First-principles data

orthorhombic hafnium zirconium nitride HfZr3N2 [#65], neutral V_{N} (site 3 of 3), periodic cell with 24 atoms by BEEF-vdW -> density of states within about 0.4 eV of the Fermi level 0.600 states/eV per atom
tetragonal lanthanum platinum indium germanide La2Pt3InGe4 [#115] by SG4 -> density of states within about 0.4 eV of the Fermi level 0.340 states/eV per atom
cubic Mg-La compound MgLa7 [#225] by GGA-PBEsol -> density of states within about 0.4 eV of the Fermi level 1.285 states/eV per atom
cubic Ti-Fe-Co-Ga compound TiFeCoGa [#216], neutral V_{Co}, periodic cell with 32 atoms by HSE06 hybrid DFT -> density of states within about 0.4 eV of the Fermi level 0.216 states/eV per atom
hexagonal scandium phosphide Sc7P3 [#186] by r2SCAN+SOC -> density of states within about 0.4 eV of the Fermi level 0.854 states/eV per atom
C15 ScNi2, Nb_{Sc}, 1 in every 8 substituted by r2SCAN meta-GGA -> density of states within about 0.4 eV of the Fermi level 0.818 states/eV per atom
fcc gold, Y_{Au}, 1 in every 27 substituted by AM05 -> density of states within about 0.4 eV of the Fermi level 0.330 states/eV per atom
monoclinic Ca-La-Rh-Sn compound Ca3LaRh4Sn8 [#8] by GGA-PBEsol -> density of states within about 0.4 eV of the Fermi level 0.413 states/eV per atom, highest zone-centre vibration of the computed cell 194.6 cm⁻¹, energy of mixing from CaRhSn2 and LaRhSn2 in the Cmcm structure -0.382 meV/atom
monoclinic silver bromide Ag3Br5 [#12] by GFN1-xTB (tight binding) -> density of states within about 0.4 eV of the Fermi level 0.510 states/eV per atom
tetragonal Ti-Al compound Ti4Al5 [#139], neutral Ti_{Al} (next to 8 Al and 4 Ti), periodic cell with 27 atoms by GGA-PBEsol -> density of states within about 0.4 eV of the Fermi level 0.858 states/eV per atom
hexagonal Ta-V-Rh compound Ta2V3Rh [#194], Ti_{Ta}, 1 in every 12 substituted by r2SCAN meta-GGA -> density of states within about 0.4 eV of the Fermi level 0.891 states/eV per atom
tetragonal Mg-Y-Pd compound Mg2YPd3 [#123], neutral O_{i}, periodic cell with 24 atoms by vdW-DF3-opt2 -> density of states within about 0.4 eV of the Fermi level 0.386 states/eV per atom
Ti2InN MAX phase, Fe_{Ti}, 1 in every 16 substituted by HSE06 hybrid DFT -> density of states within about 0.4 eV of the Fermi level 0.335 states/eV per atom, spin polarisation near the Fermi level -0.65 %, net spin moment of the cell 2.168 μB, largest spin moment on one atom 3.111 μB
4Hb-tantalum(IV) sulfide [#194], Al_{Ta} (site 1 of 2), 1 in every 12 substituted by r2SCAN+SOC -> density of states within about 0.4 eV of the Fermi level 0.462 states/eV per atom
orthorhombic Sc-Ir-Pt-In compound Sc2IrPtIn4 [#38], neutral V_{In} (12-fold site), periodic cell with 24 atoms by GGA-PBEsol -> density of states within about 0.4 eV of the Fermi level 0.534 states/eV per atom
hexagonal terbium nickel arsenide Tb2NiAs2 [#194], Co_{Ni}, 1 in every 6 substituted by r2SCAN meta-GGA -> density of states within about 0.4 eV of the Fermi level 0.607 states/eV per atom, spin polarisation near the Fermi level -53.73 %, net spin moment of the cell 73.46 μB, largest spin moment on one atom 5.982 μB
orthorhombic ZnGeAs2 (zinc germanium arsenide) [#40] by GGA-PBEsol -> density of states within about 0.4 eV of the Fermi level 0.120 states/eV per atom
RuCoNi2Si8 [Fmmm], Zn substituting for Ni, 1 in 4 by HISS -> density of states within about 0.4 eV of the Fermi level 0.173 states/eV per atom
tetragonal Ta2Si (ditantalum silicide) [#140], Ag_{Ta}, 1 in every 16 substituted by HSE06 hybrid DFT -> density of states within about 0.4 eV of the Fermi level 0.406 states/eV per atom
tetragonal titanium selenide Ti5Se4 [#87], Mg_{Ti} (12-fold site), 1 in every 15 substituted by GGA-PBEsol -> density of states within about 0.4 eV of the Fermi level 0.718 states/eV per atom
tetragonal Sr-Ni-Cu compound SrNi4Cu8 [#139], Co_{Cu} (9-fold site), doped with 6.25% cobalt by GGA-PBEsol -> density of states within about 0.4 eV of the Fermi level 0.728 states/eV per atom, spin polarisation near the Fermi level -19.33 %, largest spin moment on one atom 1.494 μB
Ti3Ru2Cu [P4/mmm] by vdW-DF-C09 -> density of states within about 0.4 eV of the Fermi level 0.685 states/eV per atom
hexagonal scandium indium selenide Sc2InSe [#194] by HSE06 hybrid DFT -> density of states within about 0.4 eV of the Fermi level 0.462 states/eV per atom
tetragonal yttrium scandium aluminum carbide YSc2AlC [#123], neutral V_{Y}, periodic cell with 30 atoms by r2SCAN meta-GGA -> density of states within about 0.4 eV of the Fermi level 0.499 states/eV per atom
hexagonal Y-Ni-Sn compound Y6NiSn2 [#189], Ge_{Sn}, 1 in every 6 substituted by r2SCAN+SOC -> density of states within about 0.4 eV of the Fermi level 1.233 states/eV per atom
Hf2ZrCr2N5 [R-3m], neutral N interstitial, 40-atom cell by GGA-PBEsol -> density of states within about 0.4 eV of the Fermi level 0.405 states/eV per atom, spin polarisation near the Fermi level 16.58 %, net spin moment of the cell 18.84 μB, largest spin moment on one atom 2.184 μB
orthorhombic Co2C (dicobalt carbide) [#58] by PBEsol+SOC -> density of states within about 0.4 eV of the Fermi level 1.059 states/eV per atom
monoclinic PtNi5GeSi5 [#6], neutral Pt_{Ni} (next to 1 Ge and 5 Si), periodic cell with 24 atoms by SG4 -> density of states within about 0.4 eV of the Fermi level 0.272 states/eV per atom
monoclinic strontium calcium silicide Sr9CaSi6 [#12], neutral Si_{i}, periodic cell with 32 atoms by r2SCAN meta-GGA -> density of states within about 0.4 eV of the Fermi level 0.472 states/eV per atom
Cu5ZnO8 [I-4m2], Cd substituting for Cu (4-fold site), 1 in 10 by GGA-PBEsol -> density of states within about 0.4 eV of the Fermi level 0.658 states/eV per atom, spin polarisation near the Fermi level 18.33 %, net spin moment of the cell 11.75 μB, largest spin moment on one atom 0.702 μB
monoclinic nickel platinum bismuth oxide NiPtBi2O8 [#10], Zr_{Bi}, 1 in every 4 substituted by r2SCAN meta-GGA -> density of states within about 0.4 eV of the Fermi level 0.292 states/eV per atom, spin polarisation near the Fermi level 13.83 %, net spin moment of the cell 3.162 μB, largest spin moment on one atom 1.332 μB
Ca2RhAu3Ga4 [P-4m2] by r2SCAN meta-GGA -> density of states within about 0.4 eV of the Fermi level 0.393 states/eV per atom